Simulation summary

Calculations on the (100) surface of Zr2TaGe2 [P4/mbm] (10.4 Å film) with N12 (remark: doubtful: it includes the strain energy of another functional's geometry) yield a γ_surf of 2.67 J m-2.
Calculations on the (100) surface of indium aluminum antimonide (InAl2Sb3) [C2] (13.3 Å thin film) with GGA-PBEsol yield a γ_surf of 0.53 J m-2.
Calculations on the intermetallic V4Cr(10-11) surface [R-3m] (10.3 Å thin film) with SevenNet-0 (machine-learned potential) yield a γ_surf of 3.09 J m-2.
Calculations on the (100) surface of silver arsenide (Ag8As) [I4/mmm] (17.3 Å thin film) with HSE (remark: doubtful: it includes the strain energy of another functional's geometry) yield a γ_surf of 0.89 J m-2.
With PET-MAD-S 1.6 (machine-learned potential), we obtain for the tribarium tungstate(010) surface [C2/m] (6.1 Å thin film) a γ_surf of 0.67 J m-2.
Calculations on the (010) surface of magnesium gallium germanide (Mg2GaGe) [P21/m] (4.0 Å thin film) with r2SCAN+SOC (remark: doubtful: it includes the strain energy of another functional's geometry) yield a γ_surf of 0.70 J m-2.
With LDA, we obtain for the (100) surface of magnesium hafnium oxide (Mg2HfO4) [C2/m] (21.1 Å thin film) (remark: doubtful: it includes the strain energy of another functional's geometry) a γ_surf of 0.95 J m-2.
With r²SCAN, we obtain for the L21 GaNi2V(110) surface (8.1 Å thin film) a γ_surf of 1.99 J m-2.